Simulation summary

| Compound | Space group | Method | Highest magnetic moment on any atom [μ_B] | Saturation magnetization [T] | Magnitude of the spin polarization at the Fermi level [%] | Energetic preference for ferromagnetism over the lowest-lying alternative ordering [meV per magnetic atom] |
|---|---|---|---|---|---|---|
| tetragonal PuNi2Si2 | I4/mmm | r2SCAN+rVV10 | 4.77 | 0.00 | 0.00 | -53 |